Calculated properties

A Cl atom (in Cl2HSi; bonded to Si, and to Zr of the surface; one of 2 alike) of reacted SiHCl3 (split into Cl2HSi (on O and Zr) and Cl (on Zr)) on bare monoclinic ZrO2(-111) (coverage 0.75 per nm²) was studied in PBEsol ΔSCF on r²SCAN+rVV10 geometries (remark: not checked against measurements; other products may be lower), where its Cl 2p3/2 core-electron binding energy shift (ΔCEBE) relative to Cl bound to Si in an isolated SiHCl3 molecule equals -1.10 eV.
Within HSE06 + Boltzmann transport with a constant relaxation time, intermetallic BaPt (P6_3/mmc) (crystal structure from r2SCAN) (remark: the same calculation in r2SCAN missed its lab check on Hall coefficients for a constant mean free path; a component's sign depends on the scattering that is assumed) is found to have an ordinary Hall coefficient R0 at 295 K in a weak field parallel to a (negative for electron-like carriers) of 26.4 ×10⁻¹⁰ m³/C, an ordinary part of the weak-field Hall coefficient at 295 K for H//c (RH < 0 if electron-like) of 7.22 ×10⁻¹⁰ m³/C and a low-field ordinary Hall constant at 295 K, averaged over field directions (positive if hole-like) of 20.0 ×10⁻¹⁰ m³/C.